DFT results

crystal, case, theory, remark, number of free carriers per dopant in the host's bands
4H-SiC (P63mc) with a substitutional Mg concentration of 3.0×10²¹/cm³ (6.25% of C lattice sites), "periodic array of neutral dopants, site beside 4 Si (quasi-cubic), at the undoped r2SCAN lattice, site symmetry 1, no spin-orbit coupling", LAK on r2SCAN geometries, "not checked against measurements; the structure may be peculiar to so small a cell; another form is close in energy, and other methods may prefer it; one dopant per cell can't show mixed charge states", 0.00
Si3Ge (P-4m2) with N on 0.694% of the Si sites (2.5×10²⁰ cm⁻³), "ordered alloy, periodic array of neutral dopants, site beside 4 Si, at the undoped r2SCAN lattice, site symmetry m, no spin-orbit coupling", LAK on r2SCAN geometries, not checked against measurements; one dopant per cell can't show mixed charge states, 0.00
"Ga-doped InP (F-43m, 6.25% of In sites substituted, 1.2×10²¹ cm⁻³)", "periodic dopant array, charge state q = 0, cell fixed to the undoped r2SCAN+rVV10 lattice, no SOC", TASK on r2SCAN geometries, not checked against measurements, 0.00
In-site-doped In2O3 (Ia-3) with [Mo]/([Mo] + [In]) = 3.12% (9.5×10²⁰ cm⁻³), "neutral dopant in a periodic supercell, site coordinated by 6 O, undoped r2SCAN lattice parameters, site symmetry -3, without SOC", HSE06 on r2SCAN geometries, "not checked against measurements; another form is close in energy, and other methods may prefer it; one dopant per cell can't show mixed charge states", 0.00
3C-SiC (F-43m) with Pb on 1.56% of the C sites (7.6×10²⁰ cm⁻³), "periodic array of neutral dopants, at the undoped r2SCAN lattice, no spin-orbit coupling", TASK on r2SCAN geometries, not checked against measurements, 0.00
InGaZnO4 (R3m) with Pb on 25% of the Zn sites (3.1×10²¹ cm⁻³), "crystal with Ga and Zn in separate layers, periodic array of neutral dopants, at the undoped r2SCAN lattice, site symmetry m, no spin-orbit coupling", LAK on r2SCAN geometries, not checked against measurements; the host is distorted throughout the cell; one dopant per cell can't show mixed charge states, 0.00
4H-SiC (P63mc) with a substitutional Cd concentration of 3.0×10²¹/cm³ (6.25% of C lattice sites), "charge-neutral periodic doping, hexagonal site bonded to 4 silicon atoms, cell fixed to the undoped r2SCAN lattice, dopant site symmetry 3m, no spin-orbit interaction", TASK on r2SCAN geometries, "not checked against measurements; the structure may be peculiar to so small a cell; another form is close in energy, and other methods may prefer it; one dopant per cell can't show mixed charge states", 0.00
"hafnium-doped anatase TiO2 (I41/amd), 6.25% Ti-site substitution, 1.8×10²¹ cm⁻³", "without spin-orbit coupling, periodic arrangement of neutral dopant atoms, undoped bulk r2SCAN cell dimensions", r2SCAN, not checked against measurements, 0.00
Ti_Ge-doped rutile-type GeO2 (P42/mnm) at 2.08% Ge-site occupancy (7.5×10^20 cm^-3), "without spin-orbit coupling, periodic arrangement of neutral dopant atoms, undoped bulk r2SCAN cell dimensions", TASK on r2SCAN geometries, not checked against measurements, 0.00
SiGe (F-43m) with O on 1.56% of the Ge sites (3.7×10²⁰ cm⁻³), "ordered alloy, periodic array of neutral dopants, at the undoped r2SCAN lattice, site symmetry mm2, no spin-orbit coupling", LAK on r2SCAN geometries, not checked against measurements; one dopant per cell can't show mixed charge states, 0.00
HfS2 (P-3m1) with Re on 4.17% of the Hf sites (6.2×10²⁰ cm⁻³), "bulk layered crystal, periodic array of neutral dopants, at the undoped r2SCAN+rVV10 lattice, no spin-orbit coupling", LAK on r2SCAN+rVV10 geometries, not checked against measurements; one dopant per cell can't show mixed charge states, 0.00
"Y-substituted GaAs (F-43m, 1.56% Y occupancy on the Ga site, 3.4×10²⁰ cm⁻³)", "without spin-orbit coupling, periodic arrangement of neutral dopant atoms, undoped bulk r2SCAN cell dimensions", LAK on r2SCAN geometries, not checked against measurements, 0.00
P-4m2 phase of Si3Ge with vanadium substituted for 2.08% of its silicon atoms (7.5×10²⁰ dopants per cm³), "chemically ordered alloy, neutral supercell dopants, site coordinated by 2 Si + 2 Ge, host r2SCAN lattice constants, mm2 site symmetry, SOC neglected", LAK on r2SCAN geometries, "not checked against measurements; another form is close in energy, and other methods may prefer it; one dopant per cell can't show mixed charge states", 0.00